Computed values

polar orthorhombic (Pca21) HfO2 with Er on 6.25% of the cation sites and compensating vacancies on 1.56% of the O sites, (001) layer under equibiaxial strain of +2%, one Hf30Er2O63 special quasi-random cell, domain-wall-free switching through Pbcm with oxygen displaced across the cation layers by r2SCAN+rVV10 (remark: not checked against measurements) → polarisation switching barrier 168.0 meV per formula unit, ΔE between final and initial polarization states, E_final − E_initial, with dopants kept on their original sites 3.7 meV per formula unit, Ps along c (ΔP/2) 69.7 μC cm⁻²
polar orthorhombic (Pca21) ZrO2 with Ga on 6.25% of the cation sites and compensating vacancies on 1.56% of the O sites, -3% biaxially strained (001) film, disorder represented by a single Zr30Ga2O63 SQS, concerted polarization flip along the tetragonal pathway by PBEsol (remark: not checked against measurements) → polarisation switching barrier 52.0 meV per formula unit, ΔE between final and initial polarization states, E_final − E_initial, with dopants kept on their original sites 37.9 meV per formula unit, Ps along c (ΔP/2) 54.8 μC cm⁻²
w-ZnO:Ca with Ca at 8.33% of cation sites, (0001) film with εxx = εyy = +2% in the film plane, one Zn44Ca4O48 SQS supercell, all dipoles reversed together via the layered hexagonal structure by r2SCAN (remark: not checked against measurements) → polarisation switching barrier 133.3 meV per formula unit, ΔE between final and initial polarization states, E_final − E_initial, with dopants kept on their original sites 0.0 meV per formula unit, Ps along c (ΔP/2) 71.1 μC cm⁻²
wurtzite AlN with Mg on 8.33% of the cation sites and Si on 8.33% of the cation sites, (0001) film at -2% biaxial strain, one quasi-random Al40Mg4Si4N48 cell, lowest unconstrained path found for polarization reversal in 48 formula units by r2SCAN (remark: not checked against measurements) → polarisation switching barrier 85.8 meV per formula unit
wurtzite-type AlN with magnesium substituted on 8.33% and germanium on 8.33% of the cation sites, zero stress, single Al40Mg4Ge4N48 SQS, homogeneous polarization switching via the nonpolar h-BN-like phase by HSE06 on r2SCAN+rVV10 geometries (remark: not checked against measurements) → polarisation switching barrier 226.9 meV per formula unit
polar orthorhombic (Pca21) ZrO2 with Sc on 12.5% of the cation sites and compensating vacancies on 3.12% of the O sites, (001) film at +2% biaxial strain, one quasi-random Zr28Sc4O62 cell, lowest unconstrained path found for polarization reversal in 32 formula units by HSE06 on r2SCAN+rVV10 geometries (remark: not checked against measurements; the polar phase is strongly distorted; its saddle is one of uniform reversal) → polarisation switching barrier 14.0 meV per formula unit
polar orthorhombic (Pca21) ZrO2 with Mg on 6.25% of the cation sites and compensating vacancies on 3.12% of the O sites, +2% biaxially strained (001) film, disorder represented by a single Zr30Mg2O62 SQS, concerted polarization flip along the tetragonal pathway by PBEsol (remark: not checked against measurements; the tetragonal structure is distorted) → polarisation switching barrier 16.1 meV per formula unit, ΔE between final and initial polarization states, E_final − E_initial, with dopants kept on their original sites 1.9 meV per formula unit, Ps along c (ΔP/2) 39.1 μC cm⁻²
polar orthorhombic (Pca21) Hf0.5Zr0.5O2 with Sc on 9.38% of the cation sites and P on 9.38% of the cation sites, stress-free, one quasi-random Hf13Zr13Sc3P3O64 cell, lowest unconstrained path found for polarization reversal in 32 formula units by HSE06 on r2SCAN+rVV10 geometries (remark: not checked against measurements; may be too low) → polarisation switching barrier 71.4 meV per formula unit
wurtzite-type AlN with magnesium substituted on 16.7% and silicon on 16.7% of the cation sites, (0001) film with εxx = εyy = -3% in the film plane, one Al32Mg8Si8N48 SQS supercell, all dipoles reversed together via the layered hexagonal structure by LDA (remark: not checked against measurements) → polarisation switching barrier 633.6 meV per formula unit, ΔE between final and initial polarization states, E_final − E_initial, with dopants kept on their original sites 0.4 meV per formula unit, Ps along c (ΔP/2) 151.1 μC cm⁻²
Zn/W co-substituted Pca2₁ Hf0.5Zr0.5O2 (Zn on 3.12% of cation sites, W on 3.12% of cation sites), stress-free, one SQS (Hf15Zr15ZnWO64), homogeneous switching, polar layers become spacers and spacers become polar by r2SCAN (remark: not checked against measurements; another path to the same state is lower) → polarisation switching barrier 49.6 meV per formula unit
polar orthorhombic Hf0.5Zr0.5O2 (space group 29) with a cation-site Ce fraction of 12.5%, (111) layer under equibiaxial strain of -2%, one Hf14Zr14Ce4O64 special quasi-random cell, domain-wall-free switching with interchange of spacer and polar sublayers by LDA (remark: not checked against measurements) → polarisation switching barrier 18.4 meV per formula unit, ΔE between final and initial polarization states, E_final − E_initial, with dopants kept on their original sites 3.9 meV per formula unit, Ps along c (ΔP/2) 48.0 μC cm⁻²
polar orthorhombic (Pca21) ZrO2 with In on 6.25% of the cation sites and compensating vacancies on 1.56% of the O sites, (001) layer under equibiaxial strain of -2%, one Zr30In2O63 special quasi-random cell, domain-wall-free switching with interchange of spacer and polar sublayers by r2SCAN+rVV10 (remark: not checked against measurements) → polarisation switching barrier 37.6 meV per formula unit, ΔE between final and initial polarization states, E_final − E_initial, with dopants kept on their original sites 13.9 meV per formula unit, Ps along c (ΔP/2) 55.3 μC cm⁻²
w-GaN:In with In at 8.33% of cation sites, film orientation (0001), -3% biaxial strain, single quasi-random Ga44In4N48 supercell, lowest unconstrained path located for switching 48 formula units by HSE06 on r2SCAN+rVV10 geometries (remark: not checked against measurements) → polarisation switching barrier 123.2 meV per formula unit
wurtzite-type AlN with magnesium substituted on 8.33% and titanium on 8.33% of the cation sites, (0001) film with εxx = εyy = +3% in the film plane, one Al40Mg4Ti4N48 SQS supercell, all dipoles reversed together via the layered hexagonal structure by HSE06 on r2SCAN+rVV10 geometries (remark: not checked against measurements) → polarisation switching barrier 122.3 meV per formula unit
polar orthorhombic (Pca21) HfO2 with Lu on 6.25% of the cation sites and compensating vacancies on 1.56% of the O sites, (111) layer under equibiaxial strain of -2%, one Hf30Lu2O63 special quasi-random cell, domain-wall-free switching with interchange of spacer and polar sublayers by r2SCAN+rVV10 (remark: not checked against measurements) → polarisation switching barrier 61.9 meV per formula unit, ΔE between final and initial polarization states, E_final − E_initial, with dopants kept on their original sites 15.2 meV per formula unit, Ps along c (ΔP/2) 53.9 μC cm⁻², projection of the spontaneous electric polarisation onto the film normal 32.1 μC cm⁻²
polar orthorhombic (Pca21) ZrO2 with Zn on 3.12% of the cation sites and W on 3.12% of the cation sites, stress-free, one quasi-random Zr30ZnWO64 cell, uniform polarization reversal with oxygen crossing the cation planes, through Pbcm by PBEsol (remark: not checked against measurements) → polarisation switching barrier 131.4 meV per formula unit, ΔE between final and initial polarization states, E_final − E_initial, with dopants kept on their original sites -0.7 meV per formula unit, Ps along c (ΔP/2) 67.8 μC cm⁻²
La/Nb co-substituted Pca2₁ ZrO2 (La on 6.25% of cation sites, Nb on 6.25% of cation sites), (001) layer under equibiaxial strain of -2%, one Zr28La2Nb2O64 special quasi-random cell, domain-wall-free switching through Pbcm with oxygen displaced across the cation layers by r2SCAN (remark: not checked against measurements) → polarisation switching barrier 109.6 meV per formula unit, ΔE between final and initial polarization states, E_final − E_initial, with dopants kept on their original sites 1.3 meV per formula unit, Ps along c (ΔP/2) 66.9 μC cm⁻²
wurtzite-type GaN with calcium substituted on 16.7% and titanium on 16.7% of the cation sites, (0001) film with εxx = εyy = +2% in the film plane, one Ga32Ca8Ti8N48 SQS supercell, all dipoles reversed together via the layered hexagonal structure by PBEsol (remark: not checked against measurements) → polarisation switching barrier 261.9 meV per formula unit, ΔE between final and initial polarization states, E_final − E_initial, with dopants kept on their original sites 1.7 meV per formula unit, Ps along c (ΔP/2) 111.8 μC cm⁻²
La/Mo co-substituted Pca2₁ ZrO2 (La on 12.5% of cation sites, Mo on 6.25% of cation sites), fully relaxed, one Zr26La4Mo2O64 SQS, uniform switching through the tetragonal P4_2/nmc structure by LDA (remark: not checked against measurements; probably an upper bound; the tetragonal structure is distorted) → polarisation switching barrier 8.6 meV per formula unit
wurtzite GaN with Mg on 16.7% of the cation sites and Zr on 16.7% of the cation sites, (0001) film at -2% biaxial strain, one quasi-random Ga32Mg8Zr8N48 cell, uniform polarization reversal through the layered hexagonal structure by r2SCAN+rVV10 (remark: not checked against measurements) → polarisation switching barrier 447.4 meV per formula unit, ΔE between final and initial polarization states, E_final − E_initial, with dopants kept on their original sites -1.2 meV per formula unit, Ps along c (ΔP/2) 128.9 μC cm⁻²
Ba/Ta co-substituted Pca2₁ Hf0.5Zr0.5O2 (Ba on 6.25% of cation sites, Ta on 12.5% of cation sites), unstressed, one Hf13Zr13Ta4Ba2O64 SQS, +P to −P along the lowest unconstrained path located, 32 f.u. switched by r2SCAN (remark: not checked against measurements; the saddle is unconfirmed) → polarisation switching barrier 6.5 meV per formula unit
polar orthorhombic (Pca21) ZrO2 with La on 3.12% of the cation sites, Sc on 3.12% of the cation sites and compensating vacancies on 1.56% of the O sites, stress-free, one quasi-random Zr30LaScO63 cell, lowest unconstrained path found for polarization reversal in 32 formula units by r2SCAN+rVV10 (remark: not checked against measurements) → polarisation switching barrier 30.9 meV per formula unit
wurtzite Al0.75Sc0.25N with O on 6.25% of the anion sites and compensating vacancies on 2.08% of the cation sites, (0001) film at +1% biaxial strain, one quasi-random Al35Sc12N45O3 cell, uniform polarization reversal through the layered hexagonal structure by r2SCAN+rVV10 (remark: not checked against measurements) → polarisation switching barrier 219.8 meV per formula unit, ΔE between final and initial polarization states, E_final − E_initial, with dopants kept on their original sites 10.3 meV per formula unit
wurtzite GaN with Be on 8.33% of the cation sites and Zr on 8.33% of the cation sites, stress-free, one quasi-random Ga40Be4Zr4N48 cell, uniform polarization reversal through the layered hexagonal structure by r2SCAN (remark: not checked against measurements) → polarisation switching barrier 368.4 meV per formula unit, ΔE between final and initial polarization states, E_final − E_initial, with dopants kept on their original sites -5.8 meV per formula unit, Ps along c (ΔP/2) 129.1 μC cm⁻²